Computed values

compound, space group, method, result
Sc5Mg4, I4/mmm, r²SCAN, EFG tensor eigenvalue V_zz for Mg 0.33 ×10²¹ V/m²; quadrupole asymmetry parameter for magnesium 0.90; magnitude of e²qQ/h at the Mg site 1.61 MHz; frequency of the uppermost Mg NQR line 0.433 MHz
C14H10N6S4Zn, P21212, r²SCAN+rVV10, EFG tensor eigenvalue V_zz for Zn 1.47 ×10²¹ V/m²; quadrupole asymmetry parameter for zinc 0.44; magnitude of e²qQ/h at the Zn site 4.33 MHz; frequency of the uppermost Zn NQR line 1.26 MHz
ScNiPb, P-62m, r²SCAN, EFG tensor eigenvalue V_zz for Sc -1.25 ×10²¹ V/m²; quadrupole asymmetry parameter for scandium 0.17; magnitude of e²qQ/h at the Sc site 6.66 MHz; frequency of the uppermost Sc NQR line 1.42 MHz; EFG tensor eigenvalue V_zz for Pb -21.6 ×10²¹ V/m²; quadrupole asymmetry parameter for lead 0.98
ZnInGaSe3S, P1, r²SCAN+rVV10, EFG tensor eigenvalue V_zz for Zn -0.87 ×10²¹ V/m²; quadrupole asymmetry parameter for zinc 0.67; magnitude of e²qQ/h at the Zn site 2.58 MHz; frequency of the uppermost Zn NQR line 0.720 MHz; EFG tensor eigenvalue V_zz for In -0.98 ×10²¹ V/m²; quadrupole asymmetry parameter for indium 0.70